SnGe2SiO8 [Cmmm] by DFT (PBEsol) → mean long-wavelength refractive index 2.060
Cs2HgPo2 [C2/m], +1% uniaxial strain along [001] by DFT (PBEsol) (remark: doubtful) → mean long-wavelength refractive index 2.457
Ti2SnGeO8 [Cmmm] by DFT (PBEsol) → mean long-wavelength refractive index 2.425
calcium lead selenide (Ca2PbSe3) [P-3m1] by DFT (PBEsol) → mean long-wavelength refractive index 2.793
cesium rubidium tin oxide (CsRbSn2O3) [R-3m], at 1.5 GPa by DFT (PBEsol) (remark: doubtful: two programs disagree under PBEsol) → mean long-wavelength refractive index 2.310
Mg2SeTe [R-3m] by DFT (PBEsol) → mean long-wavelength refractive index 2.818
beryllium zinc telluride (BeZnTe2) [P-4m2], +0.8% uniaxial strain along [110] by DFT (PBEsol) → mean long-wavelength refractive index 2.869
Mg3Zn5S7Se [P3m1] by DFT (PBEsol) → mean long-wavelength refractive index 2.331